ordered Mg0.25Zn0.75S0.5Se0.5 (space group R3m), +1% axial strain in the [0001] direction by G0W0+BSE → n(589 nm) with excitonic effects 2.490
ordered Sr2Si0.5Ge0.5O4 (space group F222) by HSE06+BSE → n(589 nm) with excitonic effects 1.832
MgInAlS4 (space group I-4) by HSE06+BSE → n(589 nm) with excitonic effects 2.364
BN (space group F-43m), strained +4.5% in shear between [110] and [001] by HSE06+BSE → n(589 nm) with excitonic effects 2.246 [experiment: unstrained BN (zincblende, F-43m): refractive index 2.117 (visible range)]